Calculated properties

Calculations on a sheet of SnSb2Se2Te2 (+3.2% uniaxial strain along a shortest lattice vector, other dimensions held) with RPBE (remark: doubtful) yield an ionization energy of 4.59 eV.
With DFT (PBE), we obtain for a sheet of HgZnI4 an ionization energy of 6.30 eV.
With DFT (PBE), we obtain for a free-standing 2D crystal of AgCl an ionization energy of 6.77 eV.
Calculations on a free-standing 2D crystal of Sb2Te3 (isotropic in-plane strain of +0.5%) with DFT (PBE) yield an ionization energy of 5.03 eV.
With DFT (PBEsol), we obtain for a free-standing 2D crystal of BrCuTe2 (lattice fixed to that of CuTe2Cl) an ionization energy of 5.03 eV.
With DFT (PBE), we obtain for a free-standing 2D crystal of IrNbS4 (lattice fixed to that of TaNbS4) an ionization energy of 4.91 eV.
With HSE06@PBE, we obtain for a free-standing 2D crystal of InS an ionization energy of 6.18 eV.
With HSE06@PBE, we obtain for a free-standing 2D crystal of S3Sb2 (isotropic in-plane strain of +2.4%) an ionization energy of 6.22 eV.
With PBE0@PBE, we obtain for a free-standing 2D crystal of Al4SSe2Te (+4% in-plane uniaxial strain perpendicular to the shortest lattice vector, other dimensions fixed) (remark: doubtful) an ionization energy of 6.17 eV.
With DFT (PBEsol), we obtain for a free-standing 2D crystal of As2Bi2S2Se3Te (lattice fixed to that of Bi2Sb2Se3TeS2) an ionization energy of 5.65 eV.
With DFT (PBEsol), we obtain for a free-standing 2D crystal of ordered GeS0.5Se0.5 (uniaxial strain of +4% parallel to the shortest primitive vector, no Poisson relaxation) an ionization energy of 4.79 eV.
With DFT (r2SCAN), we obtain for a free-standing 2D crystal of PbSe an ionization energy of 4.63 eV.
With RPBE, we obtain for a free-standing 2D crystal of Bi3Br3Pt4Tl2 (remark: doubtful) an ionization energy of 4.82 eV.
With DFT (r2SCAN), we obtain for a free-standing 2D crystal of IK (lattice fixed to that of TlI) an ionization energy of 6.04 eV.
Calculations on a free-standing 2D crystal of PtS4Sn (uniaxial ε = +1% along the shortest lattice translation) with BLYP yield an ionization energy of 6.06 eV.
With PBE0@PBE, we obtain for a free-standing 2D crystal of GaInSeTe (isotropic in-plane strain of +2.4%) (remark: doubtful) an ionization energy of 5.92 eV.
With PW91, we obtain for a free-standing 2D crystal of HfS4Sn an ionization energy of 6.56 eV.
Calculations on a free-standing 2D crystal of MoS2 (uniaxial ε = +3% along the shortest lattice translation) with hybrid DFT (HSE06) yield an ionization energy of 6.34 eV.
Calculations on a free-standing 2D crystal of PtS2Se2Zr (lattice fixed to that of ZrSnS2Se2) with DFT (PBE) (remark: doubtful) yield an ionization energy of 5.82 eV.
With PBE+SOC, we obtain for a sheet of SnGe5Te3Se3 (remark: doubtful) an ionization energy of 4.15 eV.
With DFT (PBEsol), we obtain for a free-standing 2D crystal of AsSbSe2Te (remark: doubtful) an ionization energy of 5.33 eV.
With hybrid DFT (HSE06), we obtain for a free-standing 2D crystal of GaIn3Se2Te2 (uniaxially strained in-plane by -2%, normal to a shortest lattice vector) (remark: doubtful) an ionization energy of 6.11 eV.
Calculations on a free-standing 2D crystal of Ge3O9Sb2 (uniaxially strained in-plane by +0.5%, normal to a shortest lattice vector) with PBE0@PBE yield an ionization energy of 7.75 eV.
Calculations on a free-standing 2D crystal of GeSe (uniaxial ε = +1.5% along the shortest lattice translation) with DFT (PBE) yield an ionization energy of 4.59 eV.